Simulation summary

Task: estimate the HSE06 result for HfW2O8 [No. 15].
Answer: net spin moment 0.00 μ_B/atom

Task: estimate the r²SCAN result for BaCu8As4 [I4/m].
Answer: net spin moment 0.00 μ_B/atom

Q: What does r2SCAN+rVV10 give for Pt5Au4 [P-3m1] (remark: the magnetic order is undecided)?
A: The net spin moment is 0.14 μ_B/atom.

Q: What does r2SCAN+rVV10 give for Ba5In2I2 [No. 64]?
A: The net spin moment is 0.00 μ_B/atom.

Q: What does r2SCAN+D4 give for ThNI [No. 166]?
A: The net spin moment is 0.00 μ_B/atom.

Q: What does r²SCAN give for In17WMo3O36 [P1]?
A: The net spin moment is 0.00 μ_B/atom.

Q: What does r2SCAN+rVV10 give for Al4SbP3 [No. 38]?
A: The net spin moment is 0.00 μ_B/atom.

Task: estimate the r²SCAN result for Y5Si2As2 [No. 64].
Answer: net spin moment 0.00 μ_B/atom

Task: estimate the r²SCAN result for Sr5Cu2O8 [I4/mmm].
Answer: net spin moment 0.00 μ_B/atom

Task: estimate the r2SCAN+rVV10 result for Cs2Ge2S5 [C2/c].
Answer: net spin moment 0.00 μ_B/atom

Task: estimate the r2SCAN+rVV10 result for Cu2HgSnSeS3 [No. 8].
Answer: net spin moment 0.00 μ_B/atom

Q: What does r²SCAN give for α-MgH2 [No. 136]?
A: The net spin moment is 0.00 μ_B/atom.

Task: estimate the PBEsol result for Y3Pt [No. 62].
Answer: net spin moment 0.00 μ_B/atom

Q: What does r2SCANh give for LiTaO3 [No. 62]?
A: The net spin moment is 0.00 μ_B/atom.

Q: What does r²SCAN give for orthorhombic perovskite NdGaO3 (remark: 4f moments left out)?
A: The net spin moment is 0.00 μ_B/atom.

Q: What does HSEsol give for Na5YO4 [No. 61]?
A: The net spin moment is 0.00 μ_B/atom.

Q: What does r2SCAN+rVV10 give for BaSnSb2 [No. 140]?
A: The net spin moment is 0.00 μ_B/atom.

Q: What does r2SCAN+U give for BaMn2Si2O7 [No. 15]?
A: The net spin moment is 0.00 μ_B/atom.

Task: estimate the r²SCAN result for Mg2HfTa3N6 [No. 193].
Answer: net spin moment 0.00 μ_B/atom

Task: estimate the r²SCAN result for Y3GeO7 [No. 20] (remark: the magnetic order is undecided).
Answer: net spin moment 0.09 μ_B/atom

Task: estimate the HSE06 result for Sr3W2O9 [No. 15].
Answer: net spin moment 0.00 μ_B/atom

Task: estimate the r²SCAN result for InZr4N3 [P63/mmc].
Answer: net spin moment 0.00 μ_B/atom

Task: estimate the r²SCAN result for Ti3Ni2Zn3 [No. 123].
Answer: net spin moment 0.00 μ_B/atom

Task: estimate the r2SCAN+rVV10 result for In16BiAs15 [I-43m].
Answer: net spin moment 0.00 μ_B/atom